Computed values

PBEsol gives ordered Sn$_{1.5}$Ge$_{0.5}$SiN$_{4}$ in #6 ((100) biaxial strain, ε = -0.75%) (remark: doubtful) a reciprocal of the direction-averaged inverse hole effective mass of 1.513 m₀.

PBEsol predicts that GaAl6PAs6 in Cm has a reciprocal of the direction-averaged inverse hole effective mass of 0.232 m₀.

PBE predicts that wurtzite ZnSe in #186 (biaxially strained by +1.5% in the (0001) plane, cell otherwise fixed) has a reciprocal of the direction-averaged inverse hole effective mass of 0.237 m₀, a strain energy per atom of 5.046 meV per atom and an average in-plane stress (tensile positive) of 1.966 GPa. Experiment gives unstrained ZnSe (zincblende, F-43m) a hole mass of 0.6 m_e (300 K).

optB88-vdW gives ordered Hf$_{0.75}$Zr$_{0.25}$O$_{2}$ in #38 (remark: doubtful) a reciprocal of the direction-averaged inverse hole effective mass of 1.247 m₀.

rev-vdW-DF2 predicts that BaO in #129 (fixed PbO cell) (remark: doubtful) has a reciprocal of the direction-averaged inverse hole effective mass of 1.593 m₀.

PBEsol gives GeSi$_{2}$O$_{6}$ in #5 ([001] axis strained by +1.6%, remaining dimensions unchanged) (remark: doubtful) a reciprocal of the direction-averaged inverse hole effective mass of 3.584 m₀.

GLLB-SC predicts that cubic Cs3Sb in Fm-3m (+1.2% uniaxial strain along [110]) (remark: doubtful) has a reciprocal of the direction-averaged inverse hole effective mass of 0.973 m₀.

GFN1-xTB (tight binding) predicts that ordered Ge$_{0.5}$Si$_{2.5}$N$_{4}$ in #6 ((010) biaxial strain, ε = +2.4%) has a reciprocal of the direction-averaged inverse hole effective mass of 2.009 m₀, a strain energy per atom of 15.51 meV per atom and an average in-plane stress (tensile positive) of 8.688 GPa.

GLLB-SC gives Al$_{4}$GaYN$_{6}$ in #8 ((100) biaxial strain, ε = +4.5%) a reciprocal of the direction-averaged inverse hole effective mass of 1.492 m₀.

r2SCAN predicts that ordered Hf$_{0.75}$Ti$_{0.25}$S$_{2}$ in #10 has a reciprocal of the direction-averaged inverse hole effective mass of 0.594 m₀.

PBEsol gives Zr$_{2}$ScLuO$_{7}$ in #74 (remark: doubtful) a reciprocal of the direction-averaged inverse hole effective mass of 1.154 m₀.

r2SCAN+rVV10 predicts that ZrSr$_{2}$GeO$_{6}$ in #38 has a reciprocal of the direction-averaged inverse hole effective mass of 1.480 m₀.

GLLB-SC gives HfGeO4 in Pmmm (at 5 GPa) a reciprocal of the direction-averaged inverse hole effective mass of 2.172 m₀.

r2SCAN predicts that NbLuO$_{4}$ in #115 has a reciprocal of the direction-averaged inverse hole effective mass of 1.486 m₀.

r2SCAN predicts that ZnMg$_{5}$S$_{6}$ in #12 (+1% axial strain in the [100] direction) has a reciprocal of the direction-averaged inverse hole effective mass of 0.742 m₀, a strain energy per atom of 0.828 meV per atom and a tension-positive uniaxial stress of 1.465 GPa.

r2SCAN predicts that Hf$_{2}$CaO$_{5}$ in #63 (remark: doubtful) has a reciprocal of the direction-averaged inverse hole effective mass of 1.623 m₀.